First-principles data

With r2SCAN meta-GGA, we obtain for LuNiIn$_4$ (Cmcm, #63) a crystal density of 8.99 g/cm^3, an energy above the convex hull of competing phases of 44 meV atom⁻¹, an energy of cohesion of 3.42 eV/atom and a Fermi-level density of states of 0.25 per eV per atom.

Calculations on Li$_2$PbO$_3$ (C2/m, #12) with r2SCAN meta-GGA yield an electronic part of the relative permittivity (ε$_{el}$) of 4.26, a frequency of the lowest-lying optical mode of 57 1/cm, a highest optical phonon frequency for q → 0 including the nonanalytic term of 589 1/cm and an in-phase vibration frequency of Li and its periodic replicas of 290 1/cm.

Calculations on Cs2LiAlF6 (Fm-3m) with HSE06 hybrid DFT yield a calculated electronic band gap of 9.30 eV.

With phonons alone in r2SCAN, at 300 K, we obtain for Y$_2$AsTe (P6$_3$/mmc, #194) a mean free path of conduction electrons at 300 K with the r2SCAN meta-GGA of 8.2 nm.

With linear response in r2SCAN, we obtain for AgCdAl$_8$ (P3m1, #156) a λ$_{ep}$ (r2SCAN) of 0.42.

Calculations on SrAu (Cmcm, #63) with r2SCAN meta-GGA yield a formation energy from the elements of -0.82 eV/atom.

With r2SCAN meta-GGA, we obtain for Zn$_2$BeWN$_4$ (Pc, #7) a net magnetization of 0.00 μ_B/atom.

With r2SCAN, of the electrons alone, we obtain for Ge$_2$TeI$_2$ (R3m, #160) an optical refractive index of 3.390 and a birefringence magnitude of 0.793.

With r2SCAN+rVV10, we obtain for BaCu2S2 (Pnma) a calculated Kane energy at the minimum direct band gap of 0.00 eV.

With r2SCAN+rVV10, from the optical spectrum, we obtain for NaLi$_4$Sb$_4$ (Immm, #71) a Drude plasma frequency of 5.79 eV.

With r2SCAN, with a core hole, we obtain for ArTiH$_2$Se$_4$ (Pmn2$_1$, #31) (element: Se) a mean Se 3d5/2 core-level binding energy from core-hole calculations of 54.33 eV and a site-to-site spread in Se 3d5/2 binding energy (max − min) of 1.74 eV.

With a symmetry test for polarity (on r2SCAN's structure), we obtain for GeF$_2$ (P2$_1$2$_1$2$_1$, #19) an ideal switching field of 0.0 MV/cm.

With r2SCAN meta-GGA, we obtain for YAgS$_2$ (I4$_1$md, #109) (remark: without LO-TO splitting) a highest optical phonon frequency at Γ of 298 1/cm.

Calculations on NbPdZn$_2$ (Fm-3m, #225) with DFT-LDA yield a crystal density of 9.67 g/cm^3 and a Fermi-level density of states of 1.07 per eV per atom.

With r2SCAN+rVV10, we obtain for NaBiSn2Te4 (P2/m) a formation energy from the elements of -0.43 eV/atom.

Calculations on Rb$_2$Te$_5$ (Cmcm, #63) with HSE06 hybrid DFT yield a calculated electronic band gap of 0.66 eV.

Calculations on ScNb$_3$S$_8$ (P-3m1, #164) with r2SCAN meta-GGA yield a net magnetization of 0.00 μ_B/atom.

Calculations on Y$_6$RuI$_{10}$ (P-1, #2) with r2SCAN+rVV10 yield a calculated lowest direct bandgap of 0.35 eV.

With anisotropic Eliashberg theory in PBEsol, we obtain for YAlI (P-3m1) an anisotropic Eliashberg T$_c$ of 0.0 K.

Calculations on HfBF (P-3m1) (wavelength: 633, thickness: 10) with DFT (PBEsol) yield a minimum ħω_p over polarizations of 0.03 eV, an optical reflectivity at a wavelength of 633 nm of 41 %, a −Re(ε)/Im(ε) at a wavelength of 633 nm of 0.00, a L* colour parameter of 61, a colour coordinate a* of 14 and a b* of -6.

With r2SCAN+rVV10, we obtain for HfFeSi (Pnma, #62) a V/N of 14.8 Å^3/atom.

With r2SCAN meta-GGA, we obtain for Li$_2$IrH$_2$ (I4/mmm, #139) a V/N of 9.0 Å^3/atom.

Calculations on Pd2Cu3Hg4In (P4/mmm) with r2SCAN meta-GGA yield a crystal density of 13.11 g/cm^3, an energy above the convex hull of competing phases of 128 meV atom⁻¹, an energy of cohesion of 2.46 eV/atom and a Fermi-level density of states of 0.31 per eV per atom.

With r2SCAN meta-GGA, we obtain for ThIr$_2$B$_2$C (I4/mmm, #139) a ρ(300 K) for 8 nm × 8 nm wire from r2SCAN of 36.4 μΩ-cm.